TaNb₁₂Sn₃ [Pmmm]; r2SCAN; field gradient Vzz (Ta): -3.92 ×10²¹ V/m²; field gradient's asymmetry (Ta): 0.32; quadrupole coupling size (Ta): 300 MHz; highest NQR line (Ta): 63.6 MHz
CsCoVF6 [P-1]; r2SCAN+U; field gradient Vzz (Cs): -1.01 ×10²¹ V/m²; field gradient's asymmetry (Cs): 0.73; quadrupole coupling size (Cs): 0.083 MHz; highest NQR line (Cs): 0.017 MHz
KI₄ [P1]; r2SCAN+rVV10; field gradient Vzz (K): 0.49 ×10²¹ V/m²; field gradient's asymmetry (K): 0.36; quadrupole coupling size (K): 0.712 MHz; highest NQR line (K): 0.363 MHz
Sc₃IrCu [Cmcm]; r2SCAN; field gradient Vzz (Cu): 0.27 ×10²¹ V/m²; field gradient's asymmetry (Cu): 0.31; quadrupole coupling size (Cu): 1.42 MHz; highest NQR line (Cu): 0.723 MHz
CaScPt₂Ga₂ [P3̄m1]; r2SCAN; field gradient Vzz (Ca): -2.02 ×10²¹ V/m²; field gradient's asymmetry (Ca): 0.00; quadrupole coupling size (Ca): 1.99 MHz; highest NQR line (Ca): 0.427 MHz; field gradient Vzz (Sc): 0.33 ×10²¹ V/m²; field gradient's asymmetry (Sc): 0.00
V₅B₂Sb [I4/mcm]; r2SCAN; field gradient Vzz (B): 0.51 ×10²¹ V/m²; field gradient's asymmetry (B): 0.19; quadrupole coupling size (B): 0.503 MHz; highest NQR line (B): 0.253 MHz; field gradient Vzz (Sb): 8.49 ×10²¹ V/m²; field gradient's asymmetry (Sb): 0.00
Fr₂RbAmCl₆ [Fm3̄m]; r2SCAN+rVV10; field gradient Vzz (Fr): -0.70 ×10²¹ V/m²; field gradient's asymmetry (Fr): 0.00; field gradient Vzz (Rb): 0.33 ×10²¹ V/m²; field gradient's asymmetry (Rb): 0.00; quadrupole coupling size (Rb): 1.08 MHz; highest NQR line (Rb): 0.540 MHz
YHfPd4Al2 [P-6m2]; r2SCAN; field gradient Vzz (Al): 3.56 ×10²¹ V/m²; field gradient's asymmetry (Al): 0.00; quadrupole coupling size (Al): 12.6 MHz; highest NQR line (Al): 3.78 MHz
GaAlO₃ [R32]; r2SCAN; field gradient Vzz (Ga): 2.76 ×10²¹ V/m²; field gradient's asymmetry (Ga): 0.00; quadrupole coupling size (Ga): 11.4 MHz; highest NQR line (Ga): 5.70 MHz; field gradient Vzz (Al): 0.53 ×10²¹ V/m²; field gradient's asymmetry (Al): 0.00
LaHfNbO₆ [P3̄1c]; r2SCAN; field gradient Vzz (La): -1.94 ×10²¹ V/m²; field gradient's asymmetry (La): 0.00; quadrupole coupling size (La): 9.66 MHz; highest NQR line (La): 2.07 MHz; field gradient Vzz (Hf): 10.1 ×10²¹ V/m²; field gradient's asymmetry (Hf): 0.00
Sr₃ScAs₃ [Cmce]; r2SCAN+rVV10; field gradient Vzz (Sc): 2.75 ×10²¹ V/m²; field gradient's asymmetry (Sc): 0.19; quadrupole coupling size (Sc): 14.6 MHz; highest NQR line (Sc): 3.12 MHz
barite-type KClO₄; r2SCAN; field gradient Vzz (K): -0.80 ×10²¹ V/m²; field gradient's asymmetry (K): 0.39; quadrupole coupling size (K): 1.17 MHz; highest NQR line (K): 0.601 MHz; field gradient Vzz (Cl): -0.18 ×10²¹ V/m²; field gradient's asymmetry (Cl): 0.72
K₂Hf(OH)₆ [R3̄]; r2SCAN+rVV10; field gradient Vzz (K): -1.43 ×10²¹ V/m²; field gradient's asymmetry (K): 0.00; quadrupole coupling size (K): 2.08 MHz; highest NQR line (K): 1.04 MHz; field gradient Vzz (Hf): -6.18 ×10²¹ V/m²; field gradient's asymmetry (Hf): 0.00
Y2Ag3SnSe6 [C2/m]; r2SCAN; field gradient Vzz (Y): 1.65 ×10²¹ V/m²; field gradient's asymmetry (Y): 0.08; field gradient Vzz (Sn): 0.94 ×10²¹ V/m²; field gradient's asymmetry (Sn): 0.19
Ba₂CeNpO₆ [Fm3̄m]; r2SCAN+U; field gradient Vzz (Ba): 0.00 ×10²¹ V/m²; field gradient Vzz (Ce): 0.00 ×10²¹ V/m²; field gradient Vzz (Np): 0.00 ×10²¹ V/m²; field gradient Vzz (O): -2.07 ×10²¹ V/m²; field gradient's asymmetry (O): 0.00; quadrupole coupling size (O): 1.28 MHz
Sr2Pd3Zn2 [C2/m]; r2SCAN; field gradient Vzz (Sr): 7.23 ×10²¹ V/m²; field gradient's asymmetry (Sr): 0.84; quadrupole coupling size (Sr): 53.3 MHz; highest NQR line (Sr): 8.36 MHz; field gradient Vzz (Zn): 6.68 ×10²¹ V/m²; field gradient's asymmetry (Zn): 0.36
2H-NbS2 [P63/mmc]; r2SCAN+rVV10; field gradient Vzz (Nb): -7.93 ×10²¹ V/m²; field gradient's asymmetry (Nb): 0.10; quadrupole coupling size (Nb): 61.4 MHz; highest NQR line (Nb): 10.2 MHz; field gradient Vzz (S): -3.59 ×10²¹ V/m²; field gradient's asymmetry (S): 0.01
MnNi₆Rh [P4/mmm]; r2SCAN; field gradient Vzz (Mn): -0.84 ×10²¹ V/m²; field gradient's asymmetry (Mn): 0.00; quadrupole coupling size (Mn): 6.68 MHz; highest NQR line (Mn): 2.00 MHz; field gradient Vzz (Rh): 4.28 ×10²¹ V/m²; field gradient's asymmetry (Rh): 0.00
C₁₆H₁₂F₅NO₂ [P2₁]; r2SCAN+rVV10; field gradient Vzz (N): -6.89 ×10²¹ V/m²; field gradient's asymmetry (N): 0.41; quadrupole coupling size (N): 3.40 MHz; highest NQR line (N): 2.90 MHz
SrAg₂(CO₃)₂ [P3̄]; r2SCAN+rVV10; field gradient Vzz (C): 3.00 ×10²¹ V/m²; field gradient's asymmetry (C): 0.00; field gradient Vzz (O): 12.1 ×10²¹ V/m²; field gradient's asymmetry (O): 0.70; quadrupole coupling size (O): 7.51 MHz; highest NQR line (O): 2.09 MHz
Sc₂ZrCo₉ [R3̄m]; r2SCAN; field gradient Vzz (Sc): 0.33 ×10²¹ V/m²; field gradient's asymmetry (Sc): 0.00; quadrupole coupling size (Sc): 1.77 MHz; highest NQR line (Sc): 0.379 MHz; field gradient Vzz (Zr): 8.37 ×10²¹ V/m²; field gradient's asymmetry (Zr): 0.00
Rh5GeB2 [Immm]; r2SCAN; field gradient Vzz (Ge): 7.04 ×10²¹ V/m²; field gradient's asymmetry (Ge): 0.48; quadrupole coupling size (Ge): 33.3 MHz; highest NQR line (Ge): 5.45 MHz; field gradient Vzz (B): 0.17 ×10²¹ V/m²; field gradient's asymmetry (B): 0.21
Au₃GaAl₂ [P2₁/m]; r2SCAN; field gradient Vzz (Ga): -6.68 ×10²¹ V/m²; field gradient's asymmetry (Ga): 0.25; quadrupole coupling size (Ga): 27.6 MHz; highest NQR line (Ga): 14.0 MHz
CrSi [P4/nmm]; r2SCAN; field gradient Vzz (Cr): -1.78 ×10²¹ V/m²; field gradient's asymmetry (Cr): 0.00; quadrupole coupling size (Cr): 6.46 MHz; highest NQR line (Cr): 3.23 MHz; field gradient Vzz (Si): -2.56 ×10²¹ V/m²; field gradient's asymmetry (Si): 0.00